Relaxed structures from a DFT study of these cases:
- an N vacancy with added H near the interface of Si3N4 on Si(001)
- an N vacancy near the interface of Si3N4 on Si(001)

They can include metastable forms and reference structures, such as a clean host or a free molecule. Learned potentials proposed many of the starting structures, and made any amorphous part.

A periodic cell (H19N71Si163, charge +1, net moment 1 μB), relaxed in r2SCAN:
253
Lattice="11.5491 0 0 0 11.5491 0 0.5542 0.4135 28.1478" pbc="T T T"
N 6.85 3.51 0.028
N 11.387 5.044 0.085
Si 6.58 8.909 0.063
H 0.056 6.022 0.234
N 6.609 10.588 0.211
N 4.018 3.956 0.476
N 4.162 0.135 0.624
Si 9.743 0.427 0.836
Si 9.914 4.547 0.966
Si 9.727 8.436 0.968
Si 2.46 3.47 1.155
Si 5.626 3.782 1.21
Si 2.81 7.716 1.34
Si 2.544 11.496 1.275
Si 5.654 11.365 1.461
Si 5.208 7.808 1.561
Si 9.977 2.36 2.231
Si 2.111 5.661 2.36
Si 9.761 6.368 2.387
Si 5.877 5.782 2.519
Si 9.633 10.165 2.503
Si 5.988 1.899 2.581
Si 2.151 9.613 2.608
Si 2.273 1.808 2.716
Si 5.715 9.63 2.972
Si 8.035 2.151 3.725
Si 0.173 6.04 3.712
Si 0.208 2.142 3.8
Si 7.866 6.035 3.779
Si 0.089 9.864 3.788
Si 3.958 5.754 3.897
Si 7.824 9.83 3.973
Si 4.149 1.922 4.065
Si 3.829 9.72 4.244
Si 0.179 4.1 5.127
Si 7.926 4.066 5.123
Si 0.16 0.216 5.203
Si 7.892 0.263 5.231
Si 0.157 7.909 5.16
Si 4.042 3.915 5.316
Si 3.947 7.676 5.333
Si 7.851 7.866 5.257
Si 4.001 0.112 5.505
Si 9.823 4.05 6.524
Si 9.804 0.175 6.605
Si 2.06 4.024 6.575
Si 6.02 4.024 6.567
Si 2.014 7.839 6.62
Si 5.927 7.829 6.608
Si 9.802 7.848 6.567
Si 2.007 0.198 6.693
Si 6.011 0.179 6.688
Si 9.807 2.144 7.922
Si 9.807 5.939 7.945
Si 2.034 2.146 7.992
Si 5.973 2.139 7.983
Si 2.052 5.925 7.968
Si 5.964 5.921 7.966
Si 2.066 9.763 7.974
Si 5.969 9.75 7.976
Si 9.802 9.765 7.953
Si 7.905 2.148 9.318
Si 11.68 2.149 9.35
Si 4.005 2.153 9.294
Si 7.884 5.946 9.316
Si 11.705 5.932 9.34
Si 4.006 5.957 9.288
Si 7.881 9.736 9.338
Si 11.712 9.742 9.345
Si 4.016 9.771 9.302
Si 4.014 0.182 10.588
Si 7.887 0.179 10.598
Si 11.718 0.172 10.616
Si 3.994 4.069 10.676
Si 7.876 4.062 10.713
Si 11.714 4.06 10.739
Si 4.012 7.849 10.694
Si 7.869 7.82 10.737
Si 11.724 7.823 10.741
Si 2.101 0.206 11.948
Si 5.945 0.222 11.913
Si 5.911 4.09 12.036
Si 9.8 11.666 11.951
Si 2.108 4.086 12.09
Si 9.794 4.076 12.086
Si 2.115 7.835 12.112
Si 5.914 7.833 12.093
Si 9.794 7.791 12.102
Si 9.814 2.053 13.241
Si 2.145 2.107 13.336
Si 5.878 2.127 13.295
Si 9.793 9.765 13.349
Si 2.068 9.859 13.318
Si 5.976 9.872 13.268
Si 5.879 5.92 13.548
Si 2.137 5.941 13.589
Si 9.803 5.928 13.581
Si 7.859 2.015 14.493
Si 11.73 2.028 14.579
Si 4.041 10.03 14.558
Si 7.857 9.75 14.676
Si 11.707 9.783 14.707
Si 4.022 2.208 14.775
Si 7.811 5.863 14.902
Si 11.763 5.933 14.977
Si 4.021 5.941 15.099
Si 7.846 11.736 15.915
Si 7.893 3.746 16.016
Si 4.126 8.232 15.96
Si 11.641 11.734 16.006
Si 4.01 0.29 16.101
Si 11.71 3.798 16.078
Si 7.775 7.877 16.141
Si 11.842 7.987 16.237
Si 3.99 3.838 16.542
H 9.612 9.796 17.12
Si 9.687 0.693 17.268
Si 9.795 3.165 17.274
Si 9.746 8.308 17.304
Si 2.368 8.69 17.387
Si 6.013 11.732 17.383
Si 1.997 11.797 17.391
Si 5.908 8.55 17.459
Si 6.187 3.264 17.555
Si 1.802 3.321 17.709
N 6.078 10.159 18.169
N 2.125 10.259 18.247
N 6.217 1.608 18.416
N 1.635 1.653 18.468
N 2.777 7.442 18.533
N 5.662 7.386 18.723
N 6.712 4.446 18.788
H 6.388 6.674 18.771
N 9.802 4.005 18.865
N 1.317 4.531 18.912
H 11.591 7.212 18.896
H 6.822 10.132 18.879
N 3.997 5.078 19.352
Si 4.191 6.815 19.379
N 11.157 9.904 19.424
Si 9.947 11.168 19.376
Si 1.366 7.35 19.531
Si 8.213 4.152 19.629
Si 9.844 8.731 19.608
Si 11.326 4.258 19.751
Si 1.267 10.158 19.789
Si 0.788 1.38 20.04
Si 5.38 4.197 20
N 8.774 10.098 20.096
N 10.677 0.881 20.21
Si 6.211 1.938 20.167
Si 2.466 4.891 20.221
H 10.06 1.663 20.4
N 1.665 8.742 20.547
N 7.689 2.748 20.6
N 0.502 2.935 20.649
N 1.752 6.332 20.795
N 1.606 11.552 20.799
H 6.193 8.872 20.894
H 4.01 10.236 20.879
N 9.32 7.801 20.991
N 8.396 5.118 21.06
N 4.175 7.134 21.157
N 10.953 5.077 21.265
H 6.553 5.656 21.426
N 5.872 0.774 21.487
N 5.765 5.019 21.493
Si 2.606 7.706 21.517
Si 8.38 9.272 21.591
N 3.092 4.339 21.749
Si 9.613 6.184 21.676
N 6.647 9.359 21.667
N 4.011 10.42 21.884
Si 11.233 3.488 22.034
Si 8.258 3.651 21.967
H 5.192 3.174 22.076
Si 4.322 5.643 22.139
Si 2.665 11.485 22.223
N 9.739 2.792 22.332
Si 5.71 10.678 22.26
N 3.186 1.578 22.376
Si 4.9 1.834 22.471
H 11.616 8.744 22.462
Si 2.506 3.107 22.821
H 11.047 11.544 22.826
N 11.325 7.963 23.039
N 2.433 8.072 23.101
N 0.815 3.038 23.206
N 8.986 9.558 23.235
N 9.292 6.432 23.414
N 7.963 3.834 23.685
Si 9.836 8.093 23.822
N 2.113 10.841 23.806
N 10.911 11.525 23.837
N 8.224 0.945 23.905
Si 9.08 2.432 23.871
N 4.254 5.888 23.858
Si 1.127 7.417 23.916
N 6.105 10.802 23.992
N 5.407 1.875 24.098
N 1.385 5.772 24.059
H 4.472 7.946 24.165
Si 9.249 11.088 24.209
Si 2.684 9.242 24.302
N 3.099 3.5 24.373
H 0.62 5.259 24.488
Si 8.384 5.345 24.466
Si 6.63 0.815 24.581
Si 2.848 5.183 24.721
N 4.318 8.81 24.675
Si 11.983 2.742 24.834
Si 0.823 11.538 24.792
N 7.034 6.306 24.884
N 10.268 2.538 25.029
Si 5.491 5.633 25.011
Si 4.441 2.781 25.189
N 1.422 8.419 25.314
Si 5.569 9.758 25.269
N 10.116 8.391 25.549
N 1.29 1.492 25.562
N 5.227 4.151 25.827
N 11.939 4.09 25.892
N 8.836 10.827 25.892
N 9.1 4.894 26
Si 10.295 3.735 26.222
N 11.926 10.697 26.163
N 6.604 0.944 26.306
N 6.996 8.835 26.293
Si 11.684 9.019 26.256
Si 6.758 7.074 26.44
Si 8.835 9.204 26.36
N 3.91 1.75 26.452
N 2.805 5.333 26.47
N 4.743 10.566 26.505
N 5.173 6.541 26.554
H 4.014 10.016 26.941
Si 2.274 1.721 26.999
Si 5.025 0.6 27.054
Si 4.427 5.092 27.08
Si 8.035 11.894 27.111
Si 1.402 4.589 27.15
H 10.222 3.248 27.601
Si 8.565 5.068 27.67
N 7.76 6.561 27.697
Si 12.007 11.043 27.845
N 9.063 1.309 27.955
N 2.013 3.201 27.967
N 11.616 9.217 28.032
N 2.024 11.878 28.042
H 7.743 2.956 28.126
H 8.373 7.281 28.071
H 2.982 8.316 28.059
N 8.86 8.953 28.067

A periodic cell (H19N71Si163), relaxed in r2SCAN:
253
Lattice="11.5491 0 0 0 11.5491 0 0.5542 0.4135 28.1478" pbc="T T T"
N 6.852 3.495 0.033
N 11.397 5.012 0.064
Si 6.583 8.906 0.08
H 0.083 5.985 0.225
N 6.585 10.592 0.174
N 4.031 3.892 0.451
N 4.16 0.182 0.583
Si 9.73 0.436 0.832
Si 9.933 4.529 0.975
Si 9.741 8.434 0.999
Si 2.466 3.451 1.141
Si 5.629 3.77 1.216
Si 2.81 7.722 1.333
Si 2.549 11.506 1.252
Si 5.645 11.382 1.434
Si 5.203 7.814 1.568
Si 9.975 2.358 2.231
Si 2.119 5.66 2.341
Si 9.774 6.36 2.381
Si 5.873 5.784 2.514
Si 9.63 10.185 2.499
Si 5.985 1.898 2.586
Si 2.155 9.631 2.589
Si 2.263 1.803 2.709
Si 5.704 9.658 2.956
Si 8.03 2.163 3.729
Si 0.183 6.051 3.708
Si 0.202 2.15 3.802
Si 7.865 6.045 3.77
Si 0.094 9.887 3.783
Si 3.954 5.77 3.893
Si 7.816 9.848 3.965
Si 4.138 1.934 4.062
Si 3.825 9.737 4.237
Si 0.176 4.113 5.121
Si 7.918 4.082 5.121
Si 0.154 7.929 5.146
Si 0.155 0.231 5.207
Si 7.881 0.276 5.232
Si 7.839 7.885 5.243
Si 4.032 3.932 5.308
Si 3.932 7.701 5.326
Si 3.988 0.131 5.503
Si 9.815 4.074 6.521
Si 9.794 0.196 6.608
Si 2.051 4.045 6.573
Si 6.005 4.049 6.563
Si 2.004 7.861 6.618
Si 5.914 7.853 6.601
Si 9.794 7.873 6.554
Si 1.999 0.222 6.701
Si 5.997 0.204 6.689
Si 9.793 2.171 7.921
Si 9.793 5.97 7.937
Si 2.022 2.176 7.999
Si 5.958 2.169 7.982
Si 2.033 5.951 7.963
Si 5.946 5.952 7.961
Si 2.047 9.785 7.978
Si 5.952 9.775 7.976
Si 9.786 9.785 7.953
Si 3.993 2.19 9.305
Si 7.888 2.183 9.317
Si 3.984 5.992 9.286
Si 7.866 5.98 9.309
Si 11.69 5.964 9.337
Si 3.997 9.805 9.307
Si 7.863 9.768 9.341
Si 11.664 2.182 9.354
Si 11.695 9.772 9.353
Si 3.993 0.217 10.598
Si 7.865 0.218 10.599
Si 11.693 0.205 10.624
Si 3.972 4.116 10.685
Si 7.854 4.105 10.711
Si 11.68 4.1 10.741
Si 7.848 7.85 10.738
Si 11.709 7.849 10.747
Si 3.989 7.883 10.7
Si 5.925 0.261 11.923
Si 2.077 0.249 11.958
Si 5.892 4.152 12.042
Si 9.773 11.719 11.958
Si 2.073 4.127 12.088
Si 9.762 4.122 12.093
Si 9.776 7.819 12.099
Si 2.097 7.877 12.13
Si 5.892 7.874 12.097
Si 9.767 2.108 13.259
Si 2.086 2.157 13.344
Si 5.827 2.186 13.283
Si 9.779 9.801 13.328
Si 2.063 9.909 13.338
Si 5.96 9.908 13.283
Si 2.111 5.97 13.6
Si 5.864 5.98 13.574
Si 9.771 5.971 13.6
Si 7.795 2.092 14.486
Si 11.674 2.093 14.606
Si 4.039 10.072 14.588
Si 7.864 9.781 14.667
Si 11.676 9.847 14.693
Si 3.969 2.266 14.757
Si 7.791 5.951 14.953
Si 11.733 5.973 14.985
Si 3.996 5.957 15.111
Si 7.809 11.78 15.856
Si 11.571 0.235 16.015
Si 7.814 3.814 16.03
Si 4.096 8.24 15.964
Si 3.986 0.378 16.099
Si 11.681 3.857 16.128
Si 7.82 7.979 16.226
Si 11.8 8.041 16.206
Si 3.972 3.837 16.577
Si 9.593 0.787 17.244
Si 1.949 0.29 17.335
Si 6.021 0.257 17.347
Si 9.713 3.256 17.265
Si 2.297 8.729 17.339
H 9.744 9.921 17.282
Si 9.81 8.422 17.414
Si 5.885 8.612 17.444
Si 6.185 3.231 17.636
Si 1.789 3.363 17.759
N 6.017 10.236 18.131
N 2.06 10.309 18.192
N 1.62 1.671 18.425
N 6.366 1.593 18.46
N 2.611 7.533 18.553
H 11.545 6.646 18.708
N 6.59 4.462 18.849
N 5.528 7.589 18.798
N 9.679 4.085 18.86
N 1.261 4.516 19.013
H 5.488 10.242 19.001
H 6.331 7.169 19.256
N 3.891 5.212 19.368
Si 4.075 6.922 19.386
Si 1.084 7.372 19.393
Si 9.184 11.607 19.494
Si 8.107 4.229 19.686
Si 11.222 4.206 19.74
Si 10.123 8.682 19.735
N 11.867 8.888 19.847
N 10.838 0.334 19.925
Si 0.74 1.28 19.911
H 4.733 2.869 19.916
Si 1.599 10.09 19.862
Si 5.226 4.261 19.952
Si 7.167 1.28 20.109
N 9.117 10.017 20.237
Si 2.345 5.083 20.255
N 11.795 2.762 20.527
N 7.592 2.844 20.64
N 2.838 9.264 20.672
H 3.729 9.736 20.725
N 1.692 6.63 20.777
H 6.303 8.849 20.833
H 10.964 11.322 20.759
N 1.616 11.556 20.816
N 9.392 7.71 21.018
N 8.367 5.124 21.139
N 4.249 7.025 21.212
N 10.962 4.995 21.286
N 6.239 0.634 21.462
Si 2.771 7.798 21.518
N 5.58 4.678 21.601
Si 8.495 9.147 21.617
Si 9.636 6.128 21.722
N 6.755 9.248 21.654
N 2.871 4.467 21.765
Si 11.182 3.357 21.979
Si 8.281 3.636 21.992
N 3.171 1.669 22.225
H 5.822 3.885 22.184
Si 4.258 5.569 22.174
N 9.697 2.693 22.339
Si 5.939 10.592 22.33
N 4.279 10.999 22.278
Si 2.647 11.522 22.252
Si 4.81 1.167 22.377
H 11.604 8.803 22.57
Si 2.475 3.135 22.755
H 11.027 11.52 22.855
N 0.794 2.955 23.142
N 11.351 7.972 23.088
N 2.449 8.123 23.096
N 9.009 9.482 23.28
N 9.361 6.38 23.47
N 7.972 3.81 23.71
N 2.063 10.851 23.807
N 8.251 0.924 23.93
N 5.401 1.824 23.882
Si 9.083 2.407 23.897
N 4.25 5.877 23.875
Si 1.172 7.431 23.923
Si 9.87 8.041 23.885
N 10.88 11.496 23.858
N 1.4 5.786 24.068
N 6.326 10.708 24.062
H 4.485 7.947 24.172
Si 9.227 11.038 24.232
N 3.085 3.487 24.305
Si 2.708 9.275 24.323
Si 6.654 0.805 24.547
H 0.613 5.284 24.467
Si 8.411 5.314 24.497
Si 2.848 5.16 24.718
N 4.357 8.828 24.663
Si 11.991 2.731 24.793
Si 0.788 11.527 24.804
N 7.057 6.279 24.893
N 10.285 2.529 25.03
Si 5.511 5.6 25
Si 4.437 2.728 25.052
N 1.463 8.432 25.335
Si 5.641 9.721 25.299
N 1.278 1.482 25.542
N 10.143 8.358 25.605
N 5.241 4.078 25.747
N 11.968 4.082 25.851
N 8.836 10.794 25.915
N 9.119 4.858 26.03
Si 10.334 3.715 26.231
N 11.912 10.69 26.178
N 6.602 0.99 26.265
N 3.908 1.711 26.339
N 7.008 8.789 26.322
Si 11.71 9.008 26.287
Si 8.854 9.177 26.399
N 2.832 5.28 26.457
Si 6.776 7.028 26.46
N 4.784 10.566 26.488
N 5.2 6.459 26.557
H 4.046 10.026 26.922
Si 5.034 0.614 27.016
Si 2.287 1.702 26.956
Si 4.453 4.997 27.047
Si 1.417 4.556 27.132
Si 8.028 11.899 27.093
H 10.326 3.228 27.61
Si 8.585 5.04 27.696
N 7.785 6.536 27.715
N 9.056 1.315 27.933
N 2.033 3.169 27.942
Si 12.008 11.05 27.856
H 2.995 8.327 28.047
N 2.039 11.869 28.011
H 7.745 2.94 28.134
H 8.382 7.266 28.095
N 8.862 8.946 28.103
N 11.631 9.22 28.058

A periodic cell (H19N71Si163, charge -2), relaxed in r2SCAN:
253
Lattice="11.5491 0 0 0 11.5491 0 0.5542 0.4135 28.1478" pbc="T T T"
N 6.834 3.532 0.045
N 11.401 5.029 0.035
H 0.042 6.019 0.147
Si 6.61 8.939 0.051
N 6.62 10.621 0.198
N 3.995 3.96 0.479
N 4.17 0.209 0.597
Si 9.753 0.451 0.807
Si 9.947 4.537 0.957
Si 9.775 8.454 0.968
Si 2.433 3.481 1.132
Si 5.602 3.807 1.213
Si 2.558 11.525 1.25
Si 2.817 7.738 1.327
Si 5.656 11.403 1.435
Si 5.216 7.847 1.549
Si 9.981 2.366 2.221
Si 2.104 5.681 2.34
Si 9.785 6.373 2.365
Si 5.865 5.815 2.509
Si 9.647 10.195 2.484
Si 5.977 1.925 2.578
Si 2.16 9.645 2.585
Si 2.254 1.824 2.7
Si 5.705 9.674 2.953
Si 8.027 2.174 3.716
Si 0.175 6.065 3.711
Si 0.196 2.156 3.802
Si 7.868 6.054 3.754
Si 0.097 9.892 3.781
Si 3.944 5.784 3.887
Si 7.825 9.85 3.948
Si 4.128 1.947 4.055
Si 3.825 9.743 4.234
Si 0.168 4.12 5.119
Si 7.911 4.091 5.111
Si 0.148 0.234 5.206
Si 7.874 0.279 5.217
Si 0.147 7.935 5.151
Si 7.833 7.889 5.234
Si 4.021 3.942 5.302
Si 3.92 7.707 5.326
Si 3.976 0.14 5.496
Si 9.804 4.075 6.517
Si 9.782 0.195 6.601
Si 2.042 4.046 6.573
Si 5.995 4.05 6.556
Si 5.906 7.849 6.595
Si 1.993 7.859 6.624
Si 9.781 7.873 6.553
Si 1.989 0.221 6.702
Si 5.987 0.202 6.678
Si 9.776 2.167 7.916
Si 9.778 5.967 7.937
Si 2.008 2.174 8
Si 5.942 2.165 7.974
Si 2.019 5.947 7.969
Si 5.931 5.948 7.96
Si 2.03 9.783 7.982
Si 5.934 9.771 7.969
Si 9.767 9.783 7.95
Si 3.979 2.18 9.304
Si 7.869 2.172 9.313
Si 3.97 5.981 9.292
Si 7.848 5.969 9.31
Si 11.67 5.951 9.341
Si 3.98 9.796 9.307
Si 7.842 9.758 9.337
Si 11.645 2.173 9.352
Si 11.673 9.764 9.354
Si 3.97 0.205 10.599
Si 7.836 0.205 10.594
Si 11.665 0.197 10.625
Si 3.954 4.1 10.691
Si 7.83 4.089 10.712
Si 11.652 4.083 10.746
Si 7.825 7.839 10.739
Si 11.687 7.837 10.75
Si 3.968 7.873 10.706
Si 5.901 0.242 11.926
Si 2.05 0.23 11.957
Si 9.739 11.704 11.956
Si 2.047 4.103 12.088
Si 5.873 4.128 12.05
Si 9.731 4.096 12.103
Si 9.751 7.799 12.101
Si 2.073 7.86 12.136
Si 5.87 7.857 12.104
Si 2.051 2.132 13.348
Si 9.716 2.079 13.275
Si 5.793 2.159 13.294
Si 9.756 9.784 13.322
Si 2.034 9.894 13.344
Si 5.937 9.891 13.292
Si 2.081 5.943 13.598
Si 9.738 5.947 13.605
Si 5.832 5.958 13.579
Si 7.746 2.057 14.522
Si 11.632 2.058 14.605
Si 4.012 10.046 14.594
Si 7.851 9.76 14.671
Si 11.641 9.828 14.7
Si 3.93 2.24 14.764
Si 7.755 5.932 14.963
Si 11.701 5.942 14.984
Si 3.96 5.913 15.111
Si 4.053 8.193 15.94
Si 7.796 11.736 15.896
Si 7.743 3.797 16.05
Si 11.545 11.761 16.036
Si 3.963 0.349 16.106
Si 11.63 3.82 16.117
Si 7.802 7.967 16.234
Si 11.768 8.012 16.197
Si 3.91 3.795 16.6
Si 9.577 0.793 17.282
Si 9.651 3.268 17.264
Si 2.265 8.656 17.336
H 9.727 9.888 17.279
Si 9.798 8.392 17.436
Si 5.829 8.543 17.426
Si 5.994 11.735 17.371
Si 1.932 11.785 17.358
Si 6.126 3.173 17.672
Si 1.712 3.321 17.766
N 5.902 10.16 18.144
N 2.058 10.243 18.179
N 1.598 1.623 18.428
N 6.378 1.528 18.452
N 2.549 7.385 18.466
N 5.478 7.427 18.685
N 9.586 4.127 18.825
H 11.483 6.63 18.797
N 6.448 4.337 18.944
N 1.136 4.488 18.95
H 5.216 10.164 18.903
H 6.27 7.114 19.236
N 3.779 5.079 19.313
Si 4.035 6.781 19.339
Si 1.083 7.314 19.43
H 4.484 2.655 19.54
Si 9.216 11.584 19.543
Si 8.024 4.196 19.698
Si 11.137 4.165 19.717
Si 10.149 8.645 19.76
Si 4.965 3.995 19.935
N 11.895 8.853 19.865
Si 1.727 9.999 19.898
Si 0.765 1.215 19.952
N 10.891 11.78 19.956
Si 7.144 1.255 20.139
N 9.143 9.985 20.213
Si 2.254 4.966 20.253
N 11.644 2.685 20.47
N 2.986 9.038 20.492
N 7.724 2.772 20.618
H 11.051 11.096 20.683
N 1.742 6.558 20.775
H 6.341 9.213 20.751
N 1.746 11.511 20.824
N 9.353 7.709 21.035
N 8.265 5.117 21.149
H 3.671 9.665 21.055
N 4.366 6.817 21.152
N 10.889 4.964 21.263
N 6.094 0.876 21.52
Si 2.901 7.651 21.48
N 2.506 4.113 21.571
Si 8.469 9.208 21.617
N 6.779 9.532 21.613
N 5.243 3.881 21.663
Si 9.573 6.107 21.713
Si 11.192 3.321 21.967
Si 8.248 3.624 22.013
N 4.183 10.536 22.132
N 3.39 1.655 22.316
Si 5.076 2.152 22.27
Si 4.995 5.6 22.252
Si 5.79 10.796 22.313
Si 2.888 11.562 22.253
N 9.692 2.738 22.406
H 11.606 8.737 22.426
H 6.379 6.03 22.492
Si 2.433 3.021 22.744
H 11.037 11.624 22.861
N 2.519 8.123 23.024
N 11.374 7.979 23.054
N 0.751 2.783 23.154
N 9.014 9.508 23.284
N 9.342 6.398 23.469
N 7.972 3.843 23.751
Si 1.225 7.455 23.85
Si 9.893 8.062 23.849
N 2.159 10.916 23.813
N 8.255 0.948 23.947
Si 9.076 2.442 23.943
N 4.341 5.853 23.867
N 10.911 11.51 23.863
N 5.528 2.061 23.957
N 1.444 5.804 23.984
N 6.213 10.844 24.064
H 4.546 7.963 24.187
Si 2.785 9.317 24.209
Si 9.251 11.071 24.23
N 3.083 3.492 24.287
H 0.648 5.282 24.327
Si 6.642 0.895 24.549
Si 8.415 5.343 24.519
Si 2.889 5.169 24.62
N 4.381 8.817 24.71
Si 11.955 2.701 24.805
Si 0.85 11.537 24.777
N 7.083 6.303 24.986
N 10.254 2.516 25.109
Si 4.449 2.804 25.089
Si 5.533 5.635 25.067
N 1.499 8.459 25.256
Si 5.622 9.79 25.278
N 1.276 1.492 25.574
N 10.171 8.377 25.58
N 5.22 4.138 25.838
N 11.966 4.105 25.804
N 8.864 10.824 25.92
N 9.135 4.894 26.062
Si 10.35 3.751 26.247
Si 11.76 9.014 26.228
N 11.954 10.696 26.154
N 6.613 1.015 26.291
N 3.92 1.736 26.346
N 7.039 8.834 26.336
N 2.821 5.334 26.404
Si 8.889 9.2 26.381
Si 6.784 7.076 26.513
N 4.806 10.579 26.536
N 5.202 6.527 26.618
H 4.045 10.043 26.93
Si 5.044 0.64 27.02
Si 2.296 1.727 26.95
Si 1.423 4.593 27.071
Si 4.411 5.079 27.07
Si 8.042 11.927 27.089
H 10.396 3.295 27.643
Si 8.578 5.07 27.711
N 7.79 6.572 27.778
Si 12.033 11.053 27.823
N 9.066 1.348 27.939
N 2.029 3.211 27.92
H 2.991 8.338 28.046
N 11.666 9.224 28.029
N 2.05 11.896 28.019
H 7.706 2.974 28.118
H 8.413 7.292 28.134
N 8.895 8.975 28.093
